DFT results

r²SCAN predicts that Ag$_{2}$Zn$_{2}$AlInSe$_{6}$ [P1] has an enthalpy of formation of -0.69 eV atom⁻¹.
HSE predicts that TaNiSi [F-43m] has an enthalpy of formation of -0.37 eV atom⁻¹.
r²SCAN gives InAl2NP2 [Imm2] an enthalpy of formation of -0.69 eV atom⁻¹.
MS1 gives Ti$_{2}$MoNi [P4/mmm] an enthalpy of formation of -0.28 eV atom⁻¹.
r²SCAN+D3(BJ) gives Hf$_{2}$TiS$_{6}$ [P-3m1] an enthalpy of formation of -1.77 eV atom⁻¹.
r²SCAN predicts that Ca$_{2}$SrI$_{6}$ [P-62m] has an enthalpy of formation of -1.91 eV atom⁻¹.
DFT-LDA predicts that MoTi$_{3}$Si$_{4}$ [Pmm2] (remark: doubtful: it includes the strain energy of another functional's geometry) has an enthalpy of formation of -0.51 eV atom⁻¹.
HSE predicts that strontium orthogermanate [I4/mmm] has an enthalpy of formation of -2.53 eV atom⁻¹.